DFT results

Compound & Space group & Theory & Remark & Result \\
\hline
NaFe$_4$In$_5$Mo$_6$O$_{32}$ & P1, no. 1 & HSE06 & with a line 85% as strong at 623 cm⁻¹ & strongest infrared line in HSE06 838 cm⁻¹ \\
LiGaS$_2$ & Pca2$_1$, no. 29 & HSE06 & - & strongest infrared line in HSE06 353 cm⁻¹; strength of the strongest infrared line in HSE06 222 km/mol per formula unit; strength per volume of all the infrared lines in HSE06 17.81 km/mol per Å³; share of the strongest infrared line in the strength of all, in HSE06 16 %; highest vibration at Γ, without the longitudinal shift, in HSE06 423 cm⁻¹ \\